Relaxed structures from a DFT study of interstitial C near the interface of Al2O3 on 4H-SiC(0001)

They can include metastable forms and reference structures, such as a clean host or a free molecule. Learned potentials proposed many of the starting structures, and made any amorphous part.

A periodic cell (Al50C76H4O81Si75, charge +4), relaxed in r2SCAN:
286
Lattice="11.0974 0 0 -0.4268 11.0892 0 0.2194 0.2714 24.2736" pbc="T T T"
C 8.162 0.777 0.112
C 0.035 0.079 0.245
C 10.302 3.055 0.202
C 7.29 3.728 0.198
C 4.255 4.431 0.167
C 6.457 6.639 0.211
C 0.401 8.181 0.196
C 8.652 8.889 0.24
C 5.559 9.618 0.172
C 2.541 10.483 0.249
C 5.154 1.504 0.299
C 2.193 2.331 0.344
C 1.253 5.209 0.348
C 3.388 7.519 0.257
C 9.43 5.951 0.414
Si 6.47 0.244 0.801
Si 8.585 2.495 0.783
Si 5.595 3.251 0.836
Si 4.727 6.165 0.768
Si 6.865 8.371 0.79
Si 0.446 1.825 0.877
Si 7.703 5.419 0.897
Si 1.678 6.988 0.874
Si 3.914 9.19 0.913
Si 0.857 9.844 0.887
Si 8.97 10.643 0.855
Si 3.481 1.057 0.981
Si 2.634 4.034 1.003
Si 10.672 4.701 1.048
Si 9.885 7.659 0.981
C 6.437 0.28 2.717
C 8.568 2.503 2.716
C 5.567 3.25 2.74
C 4.695 6.21 2.697
C 6.87 8.42 2.705
C 8.993 10.648 2.743
C 3.44 1.038 2.817
C 0.461 1.782 2.766
C 2.58 4.005 2.839
C 7.695 5.45 2.781
C 1.712 6.943 2.771
C 9.844 7.683 2.831
C 3.852 9.186 2.773
C 0.879 9.904 2.761
C 10.682 4.716 2.876
Si 1.725 0.536 3.415
Si 9.838 1.282 3.386
Si 6.864 2.006 3.362
Si 3.882 2.766 3.432
Si 8.961 4.21 3.43
Si 5.984 4.972 3.382
Si 3.012 5.735 3.421
Si 8.123 7.179 3.4
Si 5.155 7.924 3.361
Si 2.154 8.664 3.413
Si 10.263 9.415 3.411
Si 7.283 10.139 3.372
Si 4.317 10.891 3.416
Si 0.875 3.487 3.46
Si 0.02 6.449 3.458
C 1.72 0.53 5.302
C 9.835 1.28 5.285
C 6.847 2.008 5.269
C 3.857 2.751 5.308
C 0.87 3.486 5.335
C 8.966 4.225 5.318
C 5.972 4.974 5.276
C 2.996 5.716 5.308
C 0.012 6.448 5.332
C 8.114 7.19 5.288
C 5.134 7.925 5.265
C 2.147 8.659 5.301
C 10.26 9.422 5.291
C 7.271 10.14 5.269
C 4.289 10.883 5.297
Si 6.421 0.284 5.912
Si 3.427 1.022 5.926
Si 0.441 1.759 5.939
Si 8.547 2.498 5.922
Si 5.566 3.243 5.904
Si 2.577 3.984 5.942
Si 10.68 4.718 5.945
Si 7.678 5.466 5.903
Si 4.699 6.207 5.915
Si 1.716 6.937 5.948
Si 9.822 7.701 5.904
Si 6.833 8.423 5.907
Si 3.855 9.156 5.921
Si 0.868 9.894 5.929
Si 8.972 10.648 5.909
C 6.409 0.275 7.798
C 3.424 1.016 7.808
C 0.444 1.753 7.826
C 8.548 2.497 7.816
C 5.562 3.239 7.784
C 2.574 3.972 7.828
C 10.678 4.719 7.848
C 7.677 5.468 7.797
C 4.685 6.2 7.803
C 1.704 6.919 7.838
C 9.813 7.711 7.779
C 6.82 8.42 7.801
C 3.842 9.15 7.814
C 0.866 9.876 7.813
C 8.964 10.646 7.795
Si 9.402 5.995 8.348
Si 8.101 0.774 8.441
Si 5.133 1.512 8.421
Si 7.26 3.729 8.401
Si 4.287 4.465 8.432
Si 6.375 6.702 8.413
Si 0.421 8.153 8.442
Si 8.52 8.934 8.419
Si 10.682 11.105 8.428
Si 2.157 2.244 8.459
Si 10.259 2.982 8.457
Si 1.295 5.189 8.48
Si 3.402 7.43 8.456
Si 5.542 9.646 8.454
Si 2.566 10.387 8.452
C 9.125 6.188 10.182
C 8.075 0.787 10.343
C 5.134 1.515 10.293
C 10.277 2.912 10.349
C 7.264 3.742 10.308
C 4.316 4.452 10.326
C 6.275 6.723 10.336
C 0.391 8.108 10.348
C 8.47 8.983 10.313
C 10.685 11.053 10.309
C 2.173 2.235 10.379
C 1.361 5.148 10.393
C 3.353 7.428 10.352
C 5.521 9.634 10.36
C 2.558 10.385 10.358
Si 7.511 5.499 10.763
Si 0.471 1.653 10.93
Si 8.54 2.487 10.922
Si 5.575 3.212 10.934
Si 0.869 9.835 10.949
Si 8.949 10.686 10.933
Si 6.362 0.27 10.98
Si 3.46 1.017 10.979
Si 2.666 3.943 10.977
Si 4.614 6.197 10.958
Si 1.682 6.884 11.005
Si 9.764 7.886 10.981
Si 6.786 8.419 10.985
Si 3.816 9.135 10.97
Si 11.031 4.375 11.241
C 9.602 5.472 11.245
O 8.65 5.298 12.206
H 0.476 1.593 12.402
H 4.632 6.172 12.447
O 6.169 0.268 12.599
O 3.627 1.098 12.646
O 8.482 2.469 12.575
O 5.609 3.164 12.595
O 2.813 3.99 12.646
O 9.653 7.938 12.643
O 6.862 8.186 12.583
O 3.719 9.205 12.622
O 0.851 9.606 12.585
O 9.077 10.732 12.564
O 1.777 6.842 12.657
O -0.022 4.148 12.804
Al 4.26 10.784 13.492
Al 3.942 2.835 13.643
Al 9.493 3.953 13.723
Al 8.12 7.867 13.698
Al 2.026 8.452 13.706
Al 10.327 9.486 13.723
Al 9.589 0.972 13.833
Al 6.913 2.417 13.778
Al 2.585 5.403 13.98
O 10.282 2.496 14.369
O 10.644 11.15 14.359
O 7.764 3.887 14.496
O 7.946 1.051 14.597
O 2.732 10.17 14.6
O 5.171 1.938 14.65
O 3.969 4.391 14.745
O 2.912 7.088 14.729
O 8.739 9.183 14.696
O 2.17 1.825 14.815
O 0.483 8.672 14.792
Al 1.227 11.2 14.909
O 9.841 5.237 14.98
Al 0.761 2.861 15.088
O 1.33 4.588 15.06
O 5.201 10.416 15.119
O 7.754 6.94 15.172
Al 8.045 5.221 15.665
Al 6.687 11.205 15.787
Al 0.16 5.532 16.022
Al 3.872 9.63 16.078
Al 4.777 1.434 16.284
Al 8.206 8.504 16.302
Al 4.492 4.438 16.43
Al 2.889 7.181 16.496
Al 0.437 8.632 16.627
O 0.666 10.757 16.606
O 11.1 2.437 16.7
O 6.292 4.425 16.735
O 1.032 6.908 16.681
O 4.578 8.025 16.817
O 2.356 8.912 16.849
O 6.439 1.414 16.903
O 7.395 10.075 16.933
O 3.518 11.15 17.014
O 4.098 2.824 17.16
O 9.763 8.509 17.161
O 8.962 5.131 17.256
O 3.309 5.568 17.284
Al 0.304 0.981 17.617
Al 6.902 2.994 17.673
O 0.362 4.755 17.687
O 7.342 7.483 17.683
Al 10.099 3.593 17.771
Al 1.977 10.48 17.863
O 8.582 2.66 18.072
Al 5.672 7.803 18.193
Al 8.694 6.507 18.342
O 1.913 1.13 18.421
Al 1.917 5.209 18.411
Al 3.331 2.169 18.606
O 0.617 9.108 18.609
O 9.726 11.236 18.581
Al 7.133 10.351 18.709
O 5.571 9.498 18.906
Al 9.936 9.119 18.985
O 2.42 3.599 19.224
O 10.666 2.623 19.255
O 6.2 3.473 19.339
Al 9.188 1.488 19.401
O 9.847 7.277 19.427
O 2.727 10.012 19.361
O 4.641 1.202 19.483
O 5.404 6.476 19.489
O 7.405 0.85 19.567
O 8.212 9.329 19.606
O 8.175 5.514 19.729
O 1.714 6.47 19.684
Al 4.332 10.488 19.68
Al 1.809 8.426 19.811
Al 6.512 5.126 19.913
Al 1.056 2.852 20.109
Al 5.972 2.056 20.425
O 3.405 8.137 20.604
Al 9.443 6.293 20.904
Al 4.449 6.882 21.006
O 10.22 9.688 20.976
O 1.536 1.371 21.054
O 9.64 1.165 21.215
O 0.703 4.188 21.188
Al 1.519 5.825 21.405
Al 8.511 9.184 21.391
Al 11.178 0.266 21.456
O 1.376 9.082 21.511
O 4.501 10.352 21.458
O 4.44 2.57 21.602
O 3.432 5.487 21.596
O 11.027 6.826 21.749
O 8.281 7.396 21.701
O 7.215 2.341 21.795
O 6.453 5.151 21.76
O 5.71 7.88 21.864
O 9.247 4.69 22.006
Al 3.034 9.321 22.008
O 7.267 10.359 21.964
Al 3.023 1.448 22.096
Al 8.262 0.941 22.357
Al 7.658 3.959 22.497
Al 6.88 6.784 22.547
Al -0.019 8.523 22.484
Al 5.752 9.601 22.472
Al 3.952 4.075 22.586
Al 10.836 4.193 22.701
O 2.725 10.957 23.048
O 0.383 0.339 23.139
O 3.487 8.052 23.14
O 9.347 9.143 23.12
O 2.608 2.813 23.173
O 1.231 5.244 23.226
H 5.351 1.769 23.478
H 9.699 6.268 23.6

A periodic cell (Al50C76H4O81Si75), relaxed in r2SCAN:
286
Lattice="11.0974 0 0 -0.4268 11.0892 0 0.2194 0.2714 24.2736" pbc="T T T"
C 8.162 0.772 0.107
C 10.312 3.055 0.216
C 7.299 3.72 0.205
C 4.265 4.412 0.166
C 6.471 6.632 0.21
C 0.422 8.185 0.191
C 8.659 8.89 0.25
C 5.569 9.606 0.164
C 0.042 0.068 0.283
C 5.156 1.492 0.304
C 3.416 7.487 0.264
C 2.572 10.452 0.272
C 2.196 2.31 0.366
C 1.278 5.214 0.373
C 9.445 5.955 0.414
Si 6.468 0.242 0.79
Si 8.591 2.495 0.782
Si 5.591 3.244 0.831
Si 4.725 6.164 0.751
Si 6.873 8.378 0.776
Si 8.982 10.66 0.842
Si 0.442 1.816 0.878
Si 7.715 5.423 0.888
Si 1.687 6.995 0.854
Si 3.907 9.184 0.885
Si 0.856 9.874 0.87
Si 3.474 1.047 0.973
Si 2.621 4.029 0.992
Si 10.689 4.717 1.044
Si 9.898 7.677 0.972
C 6.449 0.277 2.713
C 8.582 2.5 2.717
C 5.582 3.245 2.739
C 4.718 6.203 2.689
C 6.883 8.421 2.696
C 9.003 10.65 2.742
C 3.452 1.036 2.819
C 0.473 1.783 2.774
C 2.599 4 2.837
C 7.714 5.446 2.771
C 1.733 6.947 2.761
C 9.86 7.686 2.826
C 3.87 9.185 2.761
C 0.894 9.905 2.763
C 10.7 4.719 2.874
Si 5.162 7.927 3.342
Si 1.736 0.536 3.413
Si 9.85 1.283 3.388
Si 6.874 2.008 3.355
Si 3.893 2.767 3.429
Si 8.979 4.215 3.422
Si 5.999 4.973 3.371
Si 3.03 5.735 3.397
Si 0.041 6.458 3.444
Si 8.132 7.182 3.379
Si 2.166 8.673 3.396
Si 10.278 9.424 3.402
Si 7.297 10.144 3.364
Si 4.325 10.89 3.403
Si 0.892 3.49 3.457
C 1.737 0.536 5.306
C 9.851 1.287 5.291
C 6.864 2.014 5.266
C 3.881 2.757 5.314
C 0.893 3.492 5.335
C 8.991 4.231 5.31
C 6.001 4.974 5.268
C 3.029 5.716 5.285
C 0.036 6.459 5.319
C 8.117 7.19 5.262
C 5.147 7.932 5.254
C 2.165 8.671 5.289
C 10.273 9.425 5.288
C 7.29 10.148 5.268
C 4.306 10.89 5.293
Si 6.441 0.29 5.907
Si 3.448 1.028 5.928
Si 0.459 1.765 5.944
Si 8.562 2.51 5.921
Si 5.594 3.252 5.91
Si 2.602 3.995 5.938
Si 10.705 4.733 5.941
Si 7.705 5.469 5.904
Si 4.734 6.208 5.903
Si 1.756 6.941 5.912
Si 9.816 7.692 5.879
Si 6.847 8.427 5.895
Si 3.871 9.164 5.914
Si 0.884 9.897 5.925
Si 8.993 10.652 5.915
C 9.781 7.694 7.731
C 6.43 0.293 7.795
C 3.441 1.027 7.815
C 0.462 1.761 7.833
C 8.559 2.52 7.811
C 5.597 3.258 7.799
C 2.601 3.994 7.829
C 10.711 4.743 7.83
C 7.714 5.477 7.787
C 4.738 6.206 7.79
C 1.768 6.928 7.789
C 6.831 8.435 7.78
C 3.857 9.169 7.814
C 0.876 9.87 7.821
C 8.989 10.661 7.807
Si 0.402 8.091 8.316
Si 8.124 0.795 8.441
Si 5.159 1.533 8.422
Si 10.27 3.011 8.436
Si 7.296 3.776 8.447
Si 4.317 4.485 8.434
Si 9.412 5.992 8.421
Si 6.445 6.707 8.428
Si 3.465 7.433 8.431
Si 8.524 8.944 8.417
Si 5.561 9.661 8.445
Si 2.175 2.267 8.454
Si 1.329 5.235 8.473
Si 2.568 10.395 8.47
Si 10.707 11.107 8.467
C 0.103 8.165 10.089
C 8.096 0.822 10.342
C 5.176 1.565 10.295
C 10.255 3.053 10.312
C 4.332 4.48 10.335
C 9.434 6.056 10.301
C 6.484 6.716 10.309
C 3.567 7.415 10.316
C 8.399 9.024 10.299
C 5.519 9.678 10.348
C 2.185 2.284 10.37
C 7.314 3.821 10.37
C 1.355 5.259 10.399
C 2.596 10.454 10.384
C 10.696 11.145 10.359
Si 0.435 1.824 10.915
Si 8.547 2.54 10.907
Si 5.625 3.269 10.931
Si 4.83 6.194 10.925
Si 9.62 7.832 10.924
Si 3.839 9.159 10.937
Si 8.953 10.697 10.923
Si 6.383 0.296 10.976
Si 3.505 1.088 10.974
Si 2.633 3.995 10.97
Si 10.69 4.804 10.951
Si 7.773 5.565 11.023
Si 6.77 8.452 10.991
Si 2.011 6.866 11.111
C 0.99 8.358 11.119
Si 0.948 10.188 11.289
H 0.427 1.844 12.382
H 4.812 6.174 12.414
O 10.556 4.723 12.532
O 6.17 0.272 12.603
O 3.686 1.145 12.647
O 8.435 2.47 12.572
O 5.62 3.179 12.604
O 2.806 3.953 12.647
O 9.649 8.012 12.576
O 6.804 8.294 12.593
O 3.692 9.172 12.605
O 9.049 10.771 12.569
O 7.961 5.753 12.653
O 2.097 6.677 12.758
O 0.954 10.613 12.833
Al 4.268 10.77 13.503
Al 4.019 2.836 13.567
Al 8.005 7.433 13.559
Al 9.371 4.12 13.678
Al 9.995 9.502 13.745
Al 9.528 1.086 13.795
Al 6.898 2.396 13.779
Al 2.258 8.361 13.784
Al 2.631 5.348 13.987
O 10.331 2.644 14.153
O 7.923 1.064 14.614
O 7.742 3.797 14.588
O 0.524 8.797 14.583
O 8.579 8.899 14.624
O 2.818 10.048 14.628
Al 1.049 10.99 14.621
O 10.285 11.111 14.612
O 5.16 1.921 14.652
O 2.015 1.625 14.832
O 3.97 4.334 14.756
O 3.019 7.035 14.83
O 1.293 4.523 14.974
Al 0.73 2.776 15.059
O 9.767 5.252 15.054
O 5.207 10.417 15.148
O 7.578 6.805 15.251
Al 7.941 5.136 15.741
Al 6.703 11.174 15.794
Al 0.154 5.485 15.963
Al 3.881 9.586 16.104
Al 4.749 1.36 16.262
Al 8.121 8.366 16.251
Al 4.451 4.369 16.448
O 0.972 6.917 16.532
Al 0.397 8.645 16.494
O 0.635 10.591 16.528
O 10.989 2.387 16.642
Al 2.873 7.143 16.566
O 6.237 4.363 16.773
O 6.403 1.363 16.913
O 4.564 7.987 16.892
O 2.341 8.849 16.859
O 7.375 10.006 16.919
O 3.51 11.093 17.044
O 4.042 2.75 17.143
O 9.73 8.471 17.091
O 8.884 5.038 17.317
O 3.255 5.503 17.303
Al 0.24 0.849 17.42
O 0.351 4.722 17.628
Al 6.863 2.927 17.699
O 7.315 7.43 17.739
Al 10.055 3.557 17.75
Al 1.927 10.412 17.826
O 8.545 2.595 18.038
O 1.821 1.056 18.311
Al 5.658 7.77 18.259
Al 1.882 5.123 18.44
Al 8.647 6.43 18.368
O 9.676 11.235 18.495
Al 3.251 2.065 18.567
O 0.592 9.061 18.612
Al 7.139 10.32 18.695
Al 9.918 9.038 18.931
O 5.573 9.475 18.923
O 2.364 3.512 19.203
O 10.586 2.682 19.28
O 2.698 9.994 19.34
Al 9.176 1.463 19.373
O 6.173 3.441 19.359
O 9.83 7.214 19.396
O 4.595 1.174 19.479
O 5.374 6.441 19.536
O 7.383 0.818 19.551
O 8.222 9.299 19.593
O 1.699 6.417 19.676
Al 4.309 10.458 19.666
O 8.142 5.477 19.774
Al 1.789 8.417 19.82
Al 6.48 5.091 19.954
Al 0.989 2.822 20.119
Al 5.922 2.031 20.451
O 3.395 8.119 20.584
Al 9.443 6.27 20.917
O 1.522 1.343 21.015
O 10.224 9.672 20.959
Al 4.426 6.88 21.074
O 9.627 1.13 21.182
O 0.695 4.171 21.195
Al 1.509 5.806 21.428
Al 8.527 9.175 21.393
O 4.515 10.32 21.433
Al 11.164 0.239 21.476
O 1.38 9.069 21.511
O 4.426 2.543 21.602
O 3.422 5.455 21.598
O 11.025 6.834 21.722
O 8.287 7.384 21.692
O 7.21 2.325 21.787
O 6.451 5.131 21.787
O 5.735 7.872 21.851
O 7.273 10.346 21.947
O 9.255 4.677 22.016
Al 3.033 9.32 22.029
Al 2.984 1.426 22.111
Al 8.268 0.928 22.362
Al 7.663 3.94 22.516
Al -0.009 8.519 22.507
Al 5.76 9.591 22.474
Al 3.933 4.046 22.61
Al 6.893 6.775 22.559
Al 10.848 4.187 22.732
O 2.75 10.946 23.022
O 0.391 0.358 23.132
O 3.514 8.014 23.105
O 9.357 9.138 23.111
O 2.592 2.801 23.163
O 1.225 5.249 23.218
H 5.349 1.755 23.484
H 9.721 6.272 23.6

A periodic cell (Al50C76H4O81Si75, charge +1, net moment 1 μB), relaxed in r2SCAN:
286
Lattice="11.0974 0 0 -0.4268 11.0892 0 0.2194 0.2714 24.2736" pbc="T T T"
C 8.169 0.772 0.115
C 10.318 3.051 0.206
C 7.307 3.723 0.205
C 4.277 4.415 0.161
C 6.475 6.633 0.216
C 0.429 8.182 0.198
C 5.577 9.605 0.174
C 0.048 0.061 0.282
C 5.167 1.49 0.303
C 3.421 7.486 0.26
C 8.667 8.889 0.253
C 2.578 10.451 0.277
C 2.206 2.311 0.363
C 1.284 5.208 0.361
C 9.451 5.954 0.415
Si 6.477 0.241 0.794
Si 8.598 2.494 0.777
Si 5.601 3.244 0.825
Si 4.731 6.164 0.75
Si 1.696 6.989 0.849
Si 6.881 8.376 0.78
Si 8.99 10.658 0.846
Si 0.45 1.81 0.862
Si 7.721 5.425 0.887
Si 3.914 9.18 0.888
Si 0.865 9.87 0.874
Si 3.484 1.046 0.97
Si 2.634 4.03 0.983
Si 10.697 4.713 1.033
Si 9.905 7.673 0.974
C 6.462 0.271 2.718
C 8.593 2.493 2.712
C 5.597 3.241 2.736
C 4.727 6.201 2.695
C 6.897 8.415 2.704
C 9.014 10.642 2.747
C 3.467 1.031 2.816
C 0.485 1.768 2.758
C 2.619 3.999 2.828
C 7.723 5.446 2.775
C 1.745 6.94 2.759
C 9.873 7.681 2.83
C 3.882 9.176 2.767
C 0.908 9.895 2.766
C 10.714 4.71 2.866
Si 5.178 7.921 3.347
Si 1.752 0.526 3.402
Si 9.862 1.277 3.379
Si 6.886 2.002 3.352
Si 3.911 2.761 3.419
Si 0.916 3.472 3.42
Si 8.987 4.206 3.405
Si 6.006 4.969 3.366
Si 3.039 5.733 3.4
Si 0.056 6.453 3.434
Si 8.15 7.18 3.387
Si 2.18 8.662 3.398
Si 10.293 9.417 3.401
Si 7.309 10.136 3.368
Si 4.338 10.883 3.4
C 1.76 0.518 5.296
C 9.865 1.278 5.289
C 6.88 2.006 5.269
C 3.906 2.748 5.307
C 0.932 3.457 5.285
C 9 4.218 5.293
C 6.004 4.97 5.269
C 3.036 5.716 5.302
C 0.052 6.444 5.311
C 8.148 7.188 5.284
C 5.172 7.923 5.266
C 2.183 8.656 5.298
C 10.294 9.419 5.291
C 7.305 10.137 5.276
C 4.324 10.878 5.292
Si 6.455 0.281 5.905
Si 3.469 1.019 5.913
Si 0.485 1.746 5.915
Si 8.575 2.502 5.917
Si 5.613 3.245 5.913
Si 2.625 3.978 5.916
Si 10.746 4.682 5.853
Si 7.707 5.46 5.879
Si 4.741 6.206 5.915
Si 1.753 6.937 5.935
Si 9.861 7.695 5.888
Si 6.871 8.418 5.912
Si 3.893 9.152 5.912
Si 0.906 9.885 5.925
Si 9.006 10.642 5.911
C 10.775 4.648 7.701
C 6.445 0.283 7.797
C 3.469 1.02 7.8
C 0.492 1.737 7.805
C 8.57 2.511 7.823
C 5.621 3.257 7.812
C 2.627 3.972 7.808
C 7.719 5.473 7.772
C 4.741 6.207 7.815
C 1.742 6.926 7.835
C 9.852 7.686 7.778
C 6.864 8.423 7.818
C 3.883 9.154 7.812
C 0.902 9.868 7.819
C 9.003 10.642 7.805
Si 9.49 5.897 8.164
Si 8.135 0.781 8.439
Si 5.178 1.527 8.422
Si 2.2 2.248 8.433
Si 10.299 2.956 8.403
Si 4.33 4.476 8.433
Si 1.339 5.186 8.427
Si 8.568 8.919 8.44
Si 2.606 10.391 8.444
Si 10.724 11.101 8.429
Si 7.317 3.783 8.471
Si 6.447 6.7 8.456
Si 3.448 7.435 8.452
Si 0.447 8.145 8.465
Si 5.584 9.654 8.456
C 9.741 5.663 9.914
C 8.097 0.816 10.34
C 5.171 1.55 10.297
C 2.208 2.254 10.348
C 10.295 2.89 10.309
C 4.328 4.478 10.336
C 8.522 9.004 10.336
C 2.602 10.413 10.349
C 10.725 11.079 10.319
C 7.312 3.841 10.424
C 1.363 5.16 10.364
C 6.37 6.743 10.362
C 3.392 7.446 10.355
C 0.427 8.147 10.389
C 5.553 9.67 10.363
C 9.078 6.359 10.8
Si 0.509 1.693 10.904
Si 8.545 2.524 10.924
Si 5.605 3.252 10.945
Si 10.812 4.536 10.924
Si 4.673 6.225 10.945
Si 8.978 10.72 10.928
Si 6.389 0.303 10.989
Si 3.492 1.047 10.961
Si 2.653 3.964 10.955
Si 1.705 6.899 10.993
Si 6.82 8.464 11.014
Si 3.854 9.164 10.967
Si 0.92 9.875 10.97
Si 9.826 7.981 11.158
Si 7.49 5.569 11.271
H 0.541 1.674 12.379
O 10.389 4.755 12.437
H 4.659 6.19 12.44
O 6.179 0.35 12.619
O 3.629 1.137 12.636
O 8.43 2.465 12.586
O 5.585 3.192 12.615
O 2.756 4 12.636
O 6.874 8.35 12.613
O 3.755 9.252 12.619
O 0.927 9.699 12.609
O 9.064 10.802 12.562
O 1.797 6.853 12.654
O 9.708 8.049 12.789
O 7.745 5.748 12.874
Al 4.255 10.822 13.495
Al 3.959 2.876 13.599
Al 9.337 4.114 13.707
Al 8.013 7.537 13.671
Al 1.99 8.521 13.702
Al 9.557 1.113 13.762
Al 6.879 2.372 13.789
Al 10.099 9.526 13.839
Al 2.555 5.454 13.941
O 10.368 2.677 14.095
O 10.487 11.205 14.438
O 7.963 1.056 14.622
O 5.13 1.948 14.648
O 7.744 3.763 14.64
O 2.724 10.17 14.612
O 3.923 4.411 14.735
O 2.867 7.127 14.733
O 8.578 9.047 14.705
O 2.076 1.747 14.84
O 0.445 8.835 14.818
O 1.248 4.601 14.943
Al 1.116 11.109 14.892
O 9.751 5.274 15.039
Al 0.727 2.847 15.058
O 5.174 10.456 15.14
O 7.616 6.884 15.321
Al 7.921 5.172 15.749
Al 6.7 11.189 15.794
Al 0.123 5.535 15.985
Al 3.839 9.636 16.084
Al 4.755 1.412 16.274
Al 8.113 8.442 16.315
Al 4.444 4.436 16.423
Al 2.835 7.198 16.498
O 10.961 2.422 16.61
O 0.967 6.93 16.628
O 0.604 10.751 16.633
Al 0.373 8.657 16.652
O 6.24 4.427 16.759
O 4.533 8.022 16.839
O 6.416 1.416 16.894
O 2.316 8.921 16.864
O 7.346 10.053 16.96
O 3.486 11.149 17.029
O 4.067 2.815 17.144
O 9.697 8.503 17.173
O 8.898 5.097 17.316
O 3.248 5.566 17.263
Al 0.24 1.009 17.602
O 0.354 4.729 17.631
Al 6.86 2.98 17.697
Al 10.044 3.598 17.747
O 7.281 7.476 17.77
Al 1.932 10.497 17.863
O 8.54 2.655 18.1
Al 5.608 7.792 18.241
O 1.869 1.159 18.387
Al 1.883 5.196 18.42
Al 8.639 6.494 18.381
Al 3.307 2.163 18.599
O 0.578 9.087 18.612
O 9.672 11.235 18.556
Al 7.097 10.331 18.731
O 5.524 9.496 18.916
Al 9.896 9.11 19
O 10.672 2.598 19.19
O 2.398 3.597 19.215
Al 9.155 1.475 19.402
O 6.159 3.473 19.353
O 9.82 7.258 19.431
O 2.669 10.047 19.373
O 4.614 1.202 19.473
O 5.345 6.463 19.529
O 7.368 0.84 19.567
O 8.179 9.318 19.629
O 1.69 6.462 19.682
Al 4.29 10.484 19.691
O 8.132 5.509 19.769
Al 1.78 8.437 19.827
Al 6.467 5.126 19.951
Al 1.033 2.84 20.102
Al 5.936 2.054 20.45
O 3.397 8.161 20.577
Al 9.433 6.289 20.928
O 10.206 9.709 20.942
O 1.523 1.371 21.04
Al 4.411 6.908 21.076
O 9.627 1.186 21.197
O 0.666 4.184 21.165
Al 1.497 5.817 21.424
Al 8.518 9.186 21.416
Al 11.159 0.27 21.478
O 1.367 9.076 21.516
O 4.512 10.348 21.45
O 4.428 2.56 21.595
O 3.412 5.478 21.599
O 11.019 6.842 21.739
O 8.279 7.396 21.712
O 7.209 2.345 21.792
O 6.44 5.147 21.785
O 5.729 7.89 21.854
O 9.248 4.688 22.011
Al 3.023 9.336 22.036
O 7.274 10.369 21.967
Al 2.996 1.438 22.117
Al 8.266 0.95 22.376
Al 7.657 3.959 22.515
Al -0.004 8.521 22.526
Al 5.759 9.607 22.483
Al 3.938 4.065 22.602
Al 6.88 6.787 22.564
Al 10.841 4.186 22.718
O 2.743 10.955 23.03
O 0.378 0.317 23.133
O 3.511 8.022 23.102
O 9.367 9.139 23.113
O 2.604 2.812 23.164
O 1.224 5.238 23.207
H 5.362 1.752 23.483
H 9.723 6.275 23.601
